Calculations on a (0001) slab of In (indium metal) (P63/m) (9.8 Å film) with hybrid DFT (HSE06) (remark: doubtful: it includes the strain energy of another functional's geometry) yield a surface energy σ of 0.34 J m⁻². In experiments on In (I4/mmm), the mean surface energy is 0.6 J/m².

Calculations on the (110) surface of Hf2MnRh (Fm-3m) (4.5 Å film) with hybrid DFT (HSE06) (remark: doubtful: it includes the strain energy of another functional's geometry) yield a surface energy σ of 1.66 J m⁻².

With r²SCAN+SOC, we obtain for a (100) slab of Hg2Zn3S5 (Imm2) (7.8 Å film) (remark: doubtful: it includes the strain energy of another functional's geometry) a surface energy σ of 0.37 J m⁻².

Calculations on a (110) slab of NiSbAs (Pmn21) (8.9 Å film) with hybrid DFT (HSE06) (remark: doubtful: it includes the strain energy of another functional's geometry) yield a surface energy σ of 0.59 J m⁻².

Calculations on the (001) surface of Ba2NbN3 (C2/c) (6.6 Å film) with PET-MAD-S 1.6 (machine-learned potential) yield a surface energy σ of 0.80 J m⁻².

Calculations on the (110) surface of SrInP (P4/nmm) (9.1 Å film) with DFT-PBEsol yield a surface energy σ of 0.41 J m⁻².

With SCAN, we obtain for a (010) slab of Ba2SeTe (Pmmn) (16.9 Å film) (remark: doubtful: it includes the strain energy of another functional's geometry) a surface energy σ of 0.30 J m⁻².

With PET-OMAD-S (machine-learned potential), we obtain for a (010) slab of TiTaPtAl3 (Amm2) (11.6 Å film) a surface energy σ of 1.93 J m⁻².

Calculations on the (010) surface of HfPdSi2 (Pmc21) (7.0 Å film) with r²SCAN+rVV10+SOC (remark: doubtful: it includes the strain energy of another functional's geometry) yield a surface energy σ of 2.81 J m⁻².

With DFT-PBEsol, we obtain for the (110) surface of Mg5Ag4Cu (P4/mmm) (9.1 Å film) a surface energy σ of 1.01 J m⁻².

Calculations on a (11-20) slab of CsKCd2P2 (P-3m1) (4.4 Å film) with PET-MAD-S 1.6 (machine-learned potential) yield a surface energy σ of 0.40 J m⁻².

With MS1, we obtain for a (110) slab of Mn2PtPd (Pmmm) (8.9 Å film) (remark: not the ground state; doubtful: it includes the strain energy of another functional's geometry) a surface energy σ of 1.52 J m⁻².

With rev-vdW-DF2, we obtain for a (11-20) slab of LiBa2AgP2 (P-6m2) (4.4 Å film) (remark: doubtful: it includes the strain energy of another functional's geometry) a surface energy σ of 0.71 J m⁻².

Calculations on a (110) slab of Sc3Ni2Ga (P4/mmm) (11.2 Å film) with DFT (r2SCAN) yield a surface energy σ of 1.40 J m⁻².

Calculations on a (110) slab of Pd8Sn (I4/mmm) (11.7 Å film) with vdW-DF-C09 yield a surface energy σ of 2.13 J m⁻².

Calculations on a (010) slab of Y6PdCu5 (Cmmm) (14.6 Å film) with BEEF-vdW (remark: doubtful: it includes the strain energy of another functional's geometry) yield a surface energy σ of 1.15 J m⁻².

Calculations on the (101) surface of rutile SnO2 (P42/mnm) (8.0 Å film) with DFT (LDA) (remark: doubtful: it includes the strain energy of another functional's geometry) yield a surface energy σ of 1.91 J m⁻².

With HISS+SOC, we obtain for a (010) slab of wolframite-type gallium orthotantalate (11.2 Å film) (remark: doubtful: it includes the strain energy of another functional's geometry) a surface energy σ of 1.50 J m⁻².

Calculations on a (010) slab of MgCd2STe2 (Cm) (8.8 Å film) with PET-MAD-S 1.6 (machine-learned potential) yield a surface energy σ of 0.33 J m⁻².

With DFT (LDA), we obtain for a (110) slab of Sr3CaZn2 (P4mm) (10.9 Å film) (remark: doubtful: it includes the strain energy of another functional's geometry) a surface energy σ of 0.56 J m⁻².

Calculations on a (001) slab of MoNi2 (Cmcm) (6.2 Å film) with DFT (r2SCAN) yield a surface energy σ of 2.43 J m⁻².

Calculations on the (100) surface of HfNb2VC4 (I4/mmm) (6.6 Å film) with MACE-MPA-0 (machine-learned potential) yield a surface energy σ of 1.72 J m⁻².

Calculations on the (010) surface of Sr2PdAuIn4 (Amm2) (4.6 Å film) with hybrid DFT (HSE06) (remark: doubtful: it includes the strain energy of another functional's geometry) yield a surface energy σ of 0.81 J m⁻².

With DFT (r2SCAN), we obtain for a (11-20) slab of LuCuZnAs2 (P3m1) (8.1 Å film) a surface energy σ of 0.90 J m⁻².